Compound	Case	Theory	Remark	Change in electronic energy from quartet to doublet [eV]
gaseous CoBr⁻	quartet, anion of: cobalt monobromide	B2GP-PLYP-D3(BJ)//ωB97X-D3(BJ)	the doublet is spin-contaminated, so the true gap may differ much; a ground state's spin is unsure	-0.02
gaseous RhF2(NH2)⁺	quartet, cation of: amidodifluororhodium	B2GP-PLYP-D3(BJ)//ωB97X-D3(BJ)	the doublet is spin-contaminated, so the true gap may differ much; a ground state's spin is unsure	0.11
gaseous WCl2Br	name: bromodichlorotungsten	B2GP-PLYP-D3(BJ)//ωB97X-D3(BJ)	the doublet is spin-contaminated, so the true gap may differ much	0.52
gaseous TaFCl	name: chlorofluorotantalum	r²SCAN-D4//ωB97X-D3(BJ)	the doublet is spin-contaminated, so the true gap may differ much; a ground state's spin is unsure	0.16